Formula	Case	Theory	Remark	Calculated band-centre energy of the second-lowest minority-spin gap-state band, referenced to the VBM [eV]	Calculated onset of the second-lowest minority-spin impurity band within the bandgap above E_VBM [eV]	Calculated E_top of the second-lowest minority-spin gap impurity band, referenced to E_V [eV]	Filling of the second-lowest minority-spin dopant-induced band in the gap [%]	Ca site projection of the second-lowest impurity band in the minority-spin gap [%]	Contribution from atoms neighbouring the Ca impurity to the second-lowest-lying minority-spin defect band in the gap [%]
Ca-substituted GaN (P63mc, Ga-site dopant fraction 2.78%, dopant concentration 1.2×10²¹ cm⁻³)	periodic neutral impurities, r2SCAN lattice of the undoped host, spin-orbit coupling neglected	HSE06 on r²SCAN geometries	not checked against measurements; the valence band edge is ill-defined	0.50	0.45	0.51	15	8	49